crystal & case & functional & remark & result \\
\hline
Sn substituting for Al at the Σ5 (310)[001] symmetric tilt grain boundary in θ-CuAl2 & 1.1 at/nm² of solute & PBEsol + Landauer transport & the same calculation in r2SCAN missed its lab check on pure metals' clean boundaries; may include another fault beside the boundary; may not be converged & additional specific resistance due to the solute 0.030 fΩ m²; AR 0.478 fΩ m²; mean electron reflectance 31.4 %; ballistic Landauer conductance per unit area 0.6565 ×10¹⁵ S/m² \\
the aqueous cleavage of the Si-N bond of SiF3-NHSiH3 (a cluster model of silicon nitride) by acid hydrolysis with H3O⁺ & 2 further explicit waters, etchant at 1 mol/L, associative path & ωB97M-V/C-PCM//B3LYP-D4 & this method missed its lab check & ΔGRC relative to isolated reactants (T = 25 °C) 40.7 kJ mol⁻¹; G_rel of the 1st TS (forming Si–O bond, 25 °C, zero at separated reactants) 58.4 kJ mol⁻¹; ΔG for forming the first intermediate, an adduct, from the separate reactants at 25 °C 62.5 kJ mol⁻¹; free energy of the hydrogen-transfer transition state TS2 with respect to the isolated reactants at 25 °C 55.5 kJ mol⁻¹; ΔG(separated reactants → adduct Int2) at 25 °C 6.6 kJ mol⁻¹; Gibbs free energy of TS3 (Si-O bond formation) relative to the separated reactants at 25 °C 17.6 kJ mol⁻¹ \\